Relaxed structures from a DFT study of interstitial H near the interface of monoclinic HfO2(001) on amorphous SiO2

They can include metastable forms and reference structures, such as a clean host or a free molecule. Learned potentials proposed many of the starting structures, and made any amorphous part.

A periodic cell (HHf100O356Si78, charge -1), relaxed in HSE06:
535
Lattice="11.5873 11.5557 0 -11.3424 11.5557 0 0 0 26.6217" pbc="T T T"
O 0.644 15.61 0.043
O -0.701 1.643 0.079
O 0.584 4.051 0.129
O 2.872 8.625 0.107
O -3.518 8.837 0.111
O 7.913 8.798 0.088
O 3.464 11.315 0.104
O -0.857 13.36 0.104
O 2.964 20.153 0.061
O 1.184 6.723 0.216
O 1.26 18.252 0.169
O -5.201 15.659 0.313
O 6.268 15.698 0.309
O 0.58 9.308 0.507
O 2.906 13.846 0.512
O -1.692 16.837 0.527
O 0.687 20.821 0.512
O -1.822 5.276 0.591
O 7.647 11.83 0.618
Hf -5.877 11.44 0.72
Hf 5.761 11.427 0.666
O -3.969 11.833 0.658
O -6.012 7.016 0.754
O 5.42 7.013 0.845
Hf 3.668 18.337 0.942
Hf -1.363 20.566 0.941
Hf 3.503 6.765 1.008
Hf -1.467 9.002 0.968
Hf 0.895 13.779 1.219
Hf -3.606 16.044 1.235
Hf 1.031 2.245 1.339
Hf -3.715 4.488 1.252
Hf -2.272 12.345 1.405
Hf 9.356 12.377 1.364
Hf 4.848 14.742 1.389
Hf -9.09 10.097 1.51
Hf -6.608 14.765 1.542
Hf 0.149 5.583 1.629
Hf 2.426 10.104 1.556
O -8.397 13.786 1.599
Hf 0.242 17.133 1.575
Hf -4.64 7.986 1.679
Hf 6.815 8.006 1.688
O -10.232 11.775 1.736
O 1.321 11.869 1.779
O -3.026 14.247 1.813
O 8.486 14.25 1.777
O 3.745 16.454 1.758
O 3.622 4.915 1.857
O -5.591 9.72 1.883
O 5.865 9.766 1.891
O -0.829 7.358 2.016
O -0.723 18.903 1.984
O -1.352 10.69 2.388
O 10.146 10.7 2.367
O -5.805 13.021 2.432
O 5.613 13.004 2.356
O -3.584 17.756 2.446
O -3.721 6.165 2.477
O -8.174 8.363 2.545
O 1.034 15.331 2.535
O 3.314 8.392 2.589
O -7.56 11.007 2.646
O -0.582 1.778 2.743
O 0.942 3.848 2.652
O -2.847 8.665 2.721
O 8.627 8.697 2.706
O -0.519 13.304 2.737
O 1.714 6.335 2.811
O 3.846 10.978 2.809
O -4.966 15.627 2.844
O 6.446 15.566 2.826
O 1.808 17.832 2.799
O 3.675 14.412 3.225
O -1.006 16.682 3.237
O -1.127 5.136 3.266
O 1.247 9.745 3.266
O -3.18 12.131 3.307
O 8.329 12.143 3.265
O 1.413 21.304 3.298
O -5.58 7.588 3.491
O 5.963 7.65 3.545
Hf -11.12 11.556 3.63
Hf 0.334 11.563 3.646
Hf -1.96 6.978 3.718
Hf -6.633 9.37 3.7
Hf 7.3 13.841 3.676
Hf -4.203 13.861 3.711
O -7.383 14.66 3.715
Hf 2.746 16.178 3.683
Hf -1.848 18.538 3.691
Hf 2.668 4.655 3.772
Hf 4.852 9.381 3.757
Hf 4.101 12.619 4.035
Hf -7.385 12.67 3.991
Hf 1.786 7.959 4.137
Hf -2.8 10.304 4.095
Hf 8.68 10.326 4.076
Hf 1.9 19.485 4.118
Hf -0.575 3.36 4.172
Hf -5.14 5.694 4.176
Hf -0.484 14.914 4.153
Hf -5.012 17.285 4.182
O -9.409 12.45 4.334
O -4.813 10.037 4.448
O 2.059 12.355 4.412
O -2.596 3.06 4.504
O 4.33 5.623 4.46
O 6.67 10.092 4.451
O -2.477 14.607 4.517
O 4.45 16.946 4.473
O -0.113 19.128 4.548
O -0.226 7.579 4.572
O -0.92 10.564 5.042
O 10.554 10.557 5.032
O 6.002 12.898 5.03
O -3.242 5.946 5.128
O -7.815 8.255 5.141
O -5.462 12.862 5.062
O 1.432 15.199 5.096
O -3.11 17.505 5.119
O 1.335 3.639 5.164
O 3.653 8.296 5.18
O -0.308 1.47 5.341
O -7.115 10.738 5.28
O -0.187 13.029 5.336
O 2.069 6.087 5.425
O -2.505 8.395 5.377
O 4.397 10.751 5.363
O -4.738 15.35 5.387
O 6.739 15.354 5.391
O 2.194 17.632 5.401
O -2.385 19.956 5.364
O 1.37 8.993 5.932
O -3.187 11.292 5.931
O 8.298 11.324 5.915
O 3.726 13.614 5.903
O 1.492 20.496 5.924
O -0.953 4.391 5.977
O -5.504 6.6 6.047
O -7.738 13.44 6.016
O -0.837 15.94 5.962
O 5.985 6.585 6.099
Hf 1.6 1.746 6.293
Hf -2.971 4.07 6.343
Hf -0.602 8.63 6.342
Hf -5.201 10.987 6.261
Hf 6.304 10.985 6.294
Hf 1.719 13.307 6.276
Hf -2.861 15.625 6.339
Hf -0.484 20.184 6.325
Hf 3.95 6.396 6.381
Hf 4.056 17.925 6.36
Hf -8.358 9.663 6.715
Hf -1.443 11.983 6.702
Hf 10.039 11.987 6.703
Hf -6.04 14.306 6.693
Hf 5.45 14.326 6.71
Hf 0.786 5.071 6.806
Hf -3.763 7.363 6.788
Hf 3.118 9.681 6.753
Hf 0.898 16.629 6.778
Hf -3.621 18.924 6.792
O -9.396 11.408 6.991
O 2.144 11.465 7.047
O 4.313 4.521 7.083
O -4.756 9.135 7.091
O 6.726 9.143 7.101
O -2.377 13.798 7.125
O 9.099 13.803 7.134
O 4.493 16.102 7.139
O -0.145 6.866 7.243
O -0.033 18.415 7.225
O -0.584 10.292 7.643
O -0.467 21.84 7.638
O 1.658 3.354 7.741
O -5.128 12.613 7.662
O 6.339 12.626 7.657
O 1.778 14.921 7.709
O -2.888 5.668 7.777
O -7.46 7.967 7.753
O 4.011 7.985 7.78
O -2.763 17.224 7.768
O -6.691 10.539 7.894
O 4.798 10.538 7.938
O 0.227 12.858 7.945
O 0.108 1.3 7.956
O 2.457 5.937 8.049
O -2.107 8.203 8.037
O -4.319 15.198 7.982
O 7.152 15.194 7.996
O 2.574 17.482 8.031
O -1.979 19.759 8.037
O 2.014 9.318 8.515
O -2.509 11.65 8.52
O 8.953 11.648 8.517
O 4.41 14 8.537
O 2.149 20.867 8.504
O -0.3 4.717 8.634
O -7.011 14.03 8.567
O -0.179 16.272 8.616
O -4.799 7.046 8.679
O 6.69 7.06 8.695
Hf -5.798 8.819 8.914
Hf 5.678 8.822 8.94
Hf -10.376 11.111 8.859
Hf 1.088 11.127 8.87
Hf -3.439 13.438 8.885
Hf 8.041 13.439 8.898
Hf 3.327 4.217 8.967
Hf 3.447 15.772 8.964
Hf -1.23 6.521 9.068
Hf -1.108 18.073 9.061
Hf -2.086 9.845 9.35
Hf -6.633 12.166 9.264
Hf 4.83 12.168 9.282
Hf 0.167 2.898 9.381
Hf -4.361 5.216 9.433
Hf 9.383 9.847 9.352
Hf 0.283 14.458 9.366
Hf -4.235 16.773 9.419
Hf 2.615 19.116 9.44
Hf 2.494 7.568 9.455
O -8.639 11.854 9.623
O -4.074 9.543 9.72
O 7.4 9.552 9.733
O 2.833 11.824 9.665
O -6.245 16.489 9.836
O -1.823 2.447 9.875
O 0.531 7.115 9.926
O -1.706 14.003 9.858
O 5.22 16.458 9.86
O 0.653 18.667 9.914
O -0.209 10.142 10.198
O -4.751 12.4 10.249
O -0.084 21.696 10.196
O 2.03 3.191 10.315
O 6.714 12.41 10.253
O 2.144 14.742 10.302
O -2.501 5.386 10.406
O -7.039 7.745 10.383
O 4.43 7.753 10.394
O -2.377 16.931 10.382
O -6.333 10.238 10.487
O 5.145 10.239 10.517
O 0.59 12.555 10.546
O -4.012 14.854 10.518
O 7.462 14.857 10.534
O 0.47 0.998 10.552
O 2.836 5.608 10.639
O 2.956 17.161 10.631
O -1.768 7.914 10.739
O -1.646 19.462 10.741
O 2.111 8.839 11.116
O -2.495 10.949 11.137
O 8.977 10.959 11.141
O -7.021 13.164 11.065
O 4.444 13.186 11.069
O 2.231 20.383 11.102
O -0.09 15.431 11.248
O -0.208 3.873 11.263
O -4.75 6.126 11.52
Hf -9.015 12.774 11.512
Hf 2.447 12.771 11.52
O -4.62 17.681 11.521
Hf -2.244 3.632 11.588
Hf 4.718 5.936 11.614
Hf -4.405 10.459 11.588
Hf 7.068 10.464 11.604
Hf -2.129 15.186 11.566
Hf 4.832 17.485 11.619
Hf 0.118 8.248 11.714
Hf 0.237 19.8 11.708
Hf -0.708 11.533 11.823
Hf 10.764 11.535 11.834
Hf -5.212 13.755 11.78
Hf 6.256 13.763 11.792
Hf -7.612 9.462 11.878
Hf 3.856 9.472 11.897
Hf 1.559 4.596 12.033
Hf 1.675 16.15 12.024
O -8.463 11.13 12.309
O 3.025 11.148 12.344
Hf -3.053 7.034 12.385
O -3.945 8.761 12.373
O 7.528 8.767 12.385
Hf -2.932 18.591 12.394
O -6.332 15.417 12.466
O 5.133 15.418 12.491
O 1.467 6.869 12.575
O 1.581 18.422 12.569
O -0.447 9.838 12.707
O -0.318 21.389 12.704
O 2.546 2.891 12.85
O -1.706 13.204 12.784
O 9.759 13.203 12.803
O 2.663 14.45 12.843
O -4.141 12.226 12.869
O 7.324 12.231 12.879
O -7.467 7.712 12.994
O 4.01 7.709 12.995
O -3.727 14.625 13.026
O 7.739 14.628 13.044
O -2.11 4.94 13.097
O -6.022 10.517 13.069
O 5.453 10.508 13.088
O -2.001 16.505 13.064
O -0.979 7.068 13.188
O -10.653 12.208 13.166
O 0.806 12.201 13.155
O -0.859 18.624 13.198
O 3.297 5.387 13.268
O 3.408 16.947 13.267
Si -7.338 14.678 13.532
Si 4.118 14.668 13.539
Si 2.725 6.878 13.584
O -6.555 13.169 13.591
O 4.899 13.16 13.602
Si -3.094 13.259 13.627
Si 8.369 13.26 13.646
O 0.591 16.33 13.649
Si 2.834 18.437 13.585
O 0.479 4.781 13.661
Si -0.874 5.578 13.947
Si -0.767 17.121 13.93
Si -6.312 11.619 14.218
Si 5.145 11.611 14.231
O 1.604 9.809 14.263
O 1.716 21.372 14.277
O -3.4 6.921 14.368
O -3.279 18.475 14.377
Si -10.648 11.274 14.473
Si 0.814 11.262 14.459
O -7.417 15.09 15.048
O 2.317 7.395 15.064
O -0.688 10.99 15.058
O 10.774 11.005 15.058
O -7.555 11.089 15.058
O 3.912 11.063 15.077
O 4.01 15.076 15.054
O 2.416 18.956 15.062
O -3.143 13.235 15.25
O 8.31 13.231 15.27
O -5.206 11.8 15.37
O 6.251 11.797 15.382
Si 1.617 8.783 15.528
O -0.98 16.865 15.521
Si 1.742 20.351 15.546
O -1.049 5.368 15.55
O -2.505 9.078 15.589
O 8.972 9.084 15.564
O -9.849 11.943 15.738
O 1.614 11.942 15.717
Si -3.25 7.633 15.785
Si -3.102 19.193 15.789
O 0.072 8.614 15.94
Si -1.107 9.74 16.01
O 0.205 20.213 16.01
Si -0.994 21.322 16.022
Si -4.444 12.931 16.217
Si 7.001 12.933 16.231
Si -8.564 11.125 16.301
Si 2.884 11.115 16.301
O -4.707 7.831 16.434
O -5.337 14.279 16.444
O 6.11 14.285 16.434
O 6.797 7.819 16.472
Si -6.725 15.13 16.491
Si 4.717 15.126 16.489
O -8.974 9.587 16.67
O 2.451 9.584 16.674
O 4.791 5.144 16.811
O 4.889 16.696 16.8
O -2.458 6.845 16.992
O -2.271 18.428 16.982
Si -1.218 5.821 17.091
Si -1.085 17.34 17.057
O -1.192 10.284 17.51
O 10.19 10.343 17.504
O -7.815 14.51 17.496
O 3.639 14.502 17.505
O 0.323 17.994 17.506
O 0.129 6.56 17.597
O -7.93 11.871 17.571
O 3.506 11.862 17.576
O -6.895 7.682 17.69
O 4.578 7.692 17.67
O -4.104 12.307 17.666
O 7.304 12.322 17.694
Si -5.389 8.302 17.801
Si 6.09 8.287 17.826
Si 4.188 6.138 17.943
O -5.156 9.89 17.87
O 6.326 9.873 17.905
Si 4.336 17.675 17.969
O 2.604 5.989 18.099
O -1.442 4.656 18.242
O -1.357 16.203 18.224
O 2.766 17.492 18.204
Si -8.256 13.243 18.375
Si 3.179 13.236 18.374
O 1.515 1.708 18.709
Si -4.413 11.069 18.691
Si 7.016 11.081 18.725
O 1.606 13.266 18.701
Si 1.197 6.358 18.781
Si 1.31 17.861 18.769
Si -1.387 10.555 19.072
Si 10.041 10.598 19.074
O -4.808 7.703 19.205
O 6.625 7.662 19.239
O 4.919 5.658 19.298
O -2.985 10.656 19.349
O 5.149 17.193 19.275
O 8.451 10.719 19.394
O -0.599 11.904 19.448
O 10.86 11.933 19.44
O 1.346 7.704 19.642
O 1.381 19.239 19.578
Si -0.745 4.366 19.714
O 0.661 5.171 19.735
O -7.337 13.294 19.686
O 4.073 13.28 19.699
Si -0.677 15.902 19.698
O 0.726 16.71 19.741
O -5.472 11.416 19.849
Si 0.396 1.451 19.857
O -0.707 9.362 19.934
O 5.923 11.389 19.87
Si 0.496 13.008 19.855
O -0.638 20.932 19.904
O -0.424 2.823 20.023
O -0.355 14.359 19.998
Si -5.303 6.442 20.084
Si 6.098 6.4 20.102
O -4.048 5.492 20.373
O -9.681 10.079 20.37
O -4.02 16.952 20.352
Si 0.738 8.901 20.512
O 1.824 10.113 20.47
Si 0.805 20.44 20.46
Si -6.512 12.324 20.672
Si 4.926 12.347 20.693
O -1.612 16.357 20.939
O -1.657 4.852 20.963
O -10.144 12.496 21.189
O 1.298 12.545 21.204
O -6.004 6.834 21.5
O 5.435 6.776 21.541
Si -9.253 11.158 21.512
O -7.655 11.46 21.455
O 5.95 13.285 21.501
Si -3.118 5.016 21.604
Si 2.189 11.23 21.6
O 3.792 11.551 21.57
O -5.545 13.217 21.588
Si -3.072 16.511 21.585
O -6.184 15.697 22.005
O 5.36 15.762 21.992
O 0.634 19.994 22.009
O 0.556 8.461 22.062
O -3.658 15.106 22.201
O 7.875 15.145 22.159
Si -5.162 14.515 22.445
Si 6.371 14.558 22.376
Si 4.994 5.638 22.608
Si 5.155 17.261 22.58
O -3.092 17.695 22.714
O -3.156 6.169 22.766
O -9.668 10.476 22.929
O 1.694 10.602 23.03
O 3.657 17.374 23.104
O 3.515 5.796 23.162
Si 0.734 9.318 23.422
Si 0.845 20.865 23.361
O -0.578 21.445 23.827
O -5.474 5.835 23.873
O 6.174 14.014 23.895
O -5.364 17.27 23.888
Si -4.082 6.599 24.049
O -0.714 9.78 23.95
O -5.38 14.031 23.98
Si -3.995 18.084 24.021
O 7.012 8.079 24.281
O -4.37 8.162 24.295
O -1.206 12.225 24.327
O 10.016 12.299 24.339
O 1.813 16.216 24.347
O 1.595 4.832 24.4
O 8.242 10.283 24.413
O -7.788 12.767 24.399
O -0.103 14.502 24.413
O -0.006 2.822 24.471
O -3.215 10.408 24.494
Si 3.147 5.141 24.608
O 1.334 8.404 24.607
O 3.65 12.962 24.594
Si 3.323 16.708 24.553
O 1.379 19.946 24.577
Si 9.737 10.744 24.726
O -0.658 17.011 24.746
O -0.883 5.279 24.818
Si -1.682 10.744 24.796
Si -6.68 13.883 24.923
Si 4.922 13.968 24.894
O -7.452 15.289 24.931
O 4.249 15.422 24.904
O -10.366 11.953 25.041
Si -0.331 1.397 25.126
Si 0.322 4.256 25.136
Si 0.442 15.883 25.059
Si -0.25 13.135 25.213
Si 7.238 9.349 25.277
Si -4.218 9.426 25.323
O -3.213 17.532 25.331
O -3.36 6.016 25.386
Si -8.852 12.295 25.534
O 5.952 10.197 25.709
O 1.254 12.61 25.684
O 3.558 17.738 25.712
Si -1.797 6.144 25.82
O 3.495 6.122 25.785
O -5.544 10.211 25.759
Si -1.664 17.738 25.774
O -1.308 7.648 26.012
Si 2.891 12.633 25.993
O -1.223 19.251 25.978
Si 1.374 8.206 26.206
H -9.219 13.608 26.176
Si 1.462 19.738 26.172
O 9.94 10.688 26.338
O -1.527 10.743 26.411
O -6.344 13.36 26.428
O 5.339 13.377 26.362
O -8.182 11.26 26.571
